Computed values

## initially bare CoSi2(111), ending in a Si-Co-Si trilayer, after adsorbing 3.6 H per nm², removal of one surface atom as SiH4(g), 1.10 nm² cell
rev-vdW-DF2//r2SCAN+rVV10 results
remark: not checked against measurements; an upper bound
lowest removal energy found among the sites, with any ligands supplied by the surface: 3.79 eV

## initially bare C-type (bixbyite) Y2O3(111) after HCl adsorption to a surface coverage of 1.5 per square nanometer, removal of one surface atom as H2O(g), 1.94 nm² supercell
HSE06//r2SCAN+rVV10 results
remark: not checked against measurements; an upper bound
lowest removal energy found among the sites, with any ligands supplied by the surface: 3.18 eV

## Si0.5Ge0.5(100)-(2×1), with one H on each dimer atom, after adsorbing 0.8 O per nm², removal of one surface atom as GeO(g), 1.23 nm² cell
r2SCAN+rVV10 results
remark: not checked against measurements; a rebuilt layer, which a real surface needn't reach; an upper bound; one random arrangement of the alloy
lowest removal energy found among the sites, with any ligands supplied by the surface: 4.77 eV

## rearranged form of amorphous Al2O3 with OH, after adsorbing 3.6 HCl per nm², removal of one surface atom as AlCl3(g), 1.11 nm² cell
RPBE//r2SCAN+rVV10 results
remark: not checked against measurements; a rebuilt layer, which a real surface needn't reach; an upper bound; one patch of a glass that a learned potential made
lowest removal energy found among the sites, with any ligands supplied by the surface: 1.63 eV

## Si(111), with one H on each top Si atom, after replacing 5.2 H per nm² by Br, removal of one surface atom as SiBr(g), 1.15 nm² cell
r2SCAN+rVV10 results
remark: not checked against measurements; an upper bound
lowest removal energy found among the sites, with any ligands supplied by the surface: 6.32 eV

## F-covered InP(110) at a coverage of 4.1 F atoms/nm², starting from the clean surface, removal of one surface atom as In(g), 1.47 nm² supercell
HSE06//r2SCAN+rVV10 results
remark: not checked against measurements; a rebuilt layer, which a real surface needn't reach; an upper bound
lowest removal energy found among the sites, with any ligands supplied by the surface: 4.99 eV

## initially bare monoclinic HfO2(-111), after adsorbing 3.1 HBr per nm², removal of one surface atom as H2O(g), 1.31 nm² cell
rev-vdW-DF2//r2SCAN+rVV10 results
remark: not checked against measurements; a rebuilt layer, which a real surface needn't reach; an upper bound
lowest removal energy found among the sites, with any ligands supplied by the surface: 1.26 eV

## Mo(110), with half a layer of O in threefold hollows (2×1), removal of one surface atom as Mo(g), 1.12 nm² supercell
RPBE//r2SCAN+rVV10 results
remark: not checked against measurements; an upper bound
lowest removal energy found among the sites, with any ligands supplied by the surface: 6.87 eV